Calculated properties

| Compound | Space group | System | Functional | Remark | Result |
|---|---|---|---|---|---|
| subsurface interstitial S under the stepped Ru(10-15) surface | - | 1.0 S atoms/nm², most stable site 2.15 to 4.3 Å deep | RPBE on rescaled rev-vdW-DF2 geometries | the same calculation in rev-vdW-DF2 missed its lab check on pure metals; a host atom moved far off its site; metastable, as a structure with a displaced host atom lies over 1 eV lower | absorption energy (S taken from gaseous H2S minus H2, negative if exothermic) 3.88 eV; energy relative to S on the surface 6.17 eV |
| GaMe3 adsorbed on hydroxylated tetragonal SrTiO3(001), SrO-ended, with 3.3 OH that bridge two Sr and 3.3 lattice OH per nm² | - | associative (non-dissociative) adsorption at 0.83 nm⁻² | r2SCAN+rVV10 | the real surface's reconstruction is left out; the surface is metastable, as it has a lower form; a bond of the surface opens | shortest bond from adsorbate C to surface Sr 2.90 Å; shortest bond from adsorbate Ga to surface O 1.95 Å; largest change in Ga-C bond length on adsorption 0.055 Å |
| Ga substituting for one Ti atom at a depth of 5.1 Å in Si/Ti-terminated Ti₅Si₃(0001) | - | - | r2SCAN+rVV10 on rescaled rev-vdW-DF2 geometries | the same calculation in rev-vdW-DF2 missed its lab check on pure metals; the slab may have a lower magnetic state | substitution energy (Ga taken from gaseous GaH3 minus 3/2 H2, Ti returned to solid Ti) 0.38 eV |
| CH₂CH(O)CCH_ads on rhodium (100) | - | - | r2SCAN+rVV10//rev-vdW-DF2 | the same calculation in rev-vdW-DF2 missed its lab check | formation energy (against CH4(g), H2O(g) and H2(g)) 4.18 eV |
| a-GaZnO (Ga:Zn = 5:1) | - | O atom (of those within 4 Å) whose 1s level changes most at an O vacancy (charge +2) | r2SCAN with a full core hole | such values missed their lab check; a learned potential made the glass; some sites include a lasting rearrangement of the glass | shift of the onset of the O K-edge absorption (relative to the same atom without the defect, mean over the 6 sites where it's bonded to 2 Ga and 1 Zn) -0.08 eV; shift of the onset of the O K-edge absorption (relative to the same atom without the defect, mean over the 20 sites where it's bonded to 3 Ga) 0.20 eV; shift of the onset of the O K-edge absorption (relative to the same atom without the defect, mean over the 5 sites where it's bonded to 3 Ga and 1 Zn) 0.10 eV; shift of the centroid of the O K-edge absorption (relative to the same atom without the defect, mean over 35 sites) -0.11 eV; shift of the centroid of the O K-edge absorption (relative to the same atom without the defect, lowest of 35 sites) -0.76 eV; shift of the centroid of the O K-edge absorption (relative to the same atom without the defect, highest of 35 sites) 0.67 eV |
| fluorinated monoclinic HfO₂(1̄11) at a coverage of 18.3 F nm⁻² | - | one impact of a neutral 50 eV Ar atom, incident along the normal, on a line that passes 1.88 Å from F 1.8 Å above the top and 1.18 Å from F 1.2 Å above the top, slab at 0 K | r2SCAN+rVV10 on r2SCAN geometries | not checked against measurements; one trajectory, not a mean | lasting energy change (of the relaxed slab and whatever left it, at rest, over the untouched slab and the free projectile) 6.76 eV |
| HCOO on the (110) surface of molybdenum precovered with 5.3 iodine atoms per nm² | - | 1.12 nm² surface supercell | rev-vdW-DF2 | - | shortest bond from adsorbate O to surface Mo 2.11 Å; O-C bond length within the adsorbate 1.27 Å; C-H bond length within the adsorbate 1.10 Å |
| ordered Ga₀.₇₅Al₀.₂₅P | P4̄3m, no. 215 | strontium incorporated on the gallium sublattice (Sr_Ga), chemically ordered alloy | HSE06 | not checked against measurements | transition level above valence band (0/-1) 0.58 eV; transition level below conduction band (0/-1) 1.70 eV |
| OH⁻-induced splitting of Al(OH)₂(H₂O)-PH₂ (AlP model cluster) at its Al–P bond under aqueous conditions | - | hydrolytic pathway, 1 M etchant, 3 added explicit waters | LC-ωPBE-D3(BJ)/SMD//B3LYP-D4 | this method missed its lab check; in ωB97M-V/SMD it lies below a neighboring minimum, so is no barrier from that side; includes the metal's uptake of water; the metal may hold too few waters | Gibbs energy of the second transition state relative to the separated reactants (H transfer, 25 °C) -50.3 kJ/mol |
| Si(110) surface with all other sites capped by H | - | band of the symmetric B-Cl stretch of Cl bonded to B (mixed with the motion of the slab's own bonds; Si-B stretch of B bonded to two Cl and Si; the lower in wavenumber of 2 such; one mode per cell) at the reacting site after the step BCl3(g) → BCl2* + Cl* (at two bonded surface atoms (bare Si and bare Si)), 1.3 nm² supercell | PBEsol | the product may have lower forms; less sure, as it couples to atoms that were held | harmonic wavenumber 426 cm-1 |
| non-polar orthorhombic (Pbcn) HfO2 with C on 1.56% of the anion sites and compensating vacancies on 1.56% of the O sites | - | stress-free, Hf32CO62 cell | r2SCAN+rVV10 | not checked against measurements | energy relative to the polar Pca21 phase 87.7 meV per formula unit |
| β-Si₃N₄(0001) with 6.0 NH₂/nm² and 6.0 NH/nm² | - | gain peak (mostly the wag of CH2 bonded to two C) in the infrared difference spectrum (after less before, reacting groups only, field normal to the surface, 20 cm-1 line width) of the step N-H* + Ru(EtCp)(dmpd) → N-Ru(EtCp)* + Hdmpd (dmpd = 2,4-dimethylpentadienyl), 1.5 nm² supercell | r2SCAN+rVV10 | not checked against measurements; the product may have lower forms | infrared intensity gained (per cell, as that of one line of the same height) 4.9 km/mol |